FePtNi in I4mm | MACE-MPA-0 (machine-learned potential) | shear modulus (Hill average): 83.88 GPa | Young's modulus (Hill average): 221.6 GPa | elastic constant C11: 344.0 GPa | elastic constant C12: 103.5 GPa | elastic constant C13: 175.1 GPa | elastic constant C33: 261.0 GPa
tetragonal In₂Zn₂NiPdNb₂ in P4̄m2, no. 115 | MACE-MPA-0 (machine-learned potential) (remark: doubtful: it relaxed to a cell whose proportions differ from the given one's by over 8%) | lowest optical phonon at the zone centre (negative if imaginary): 63.40 cm⁻¹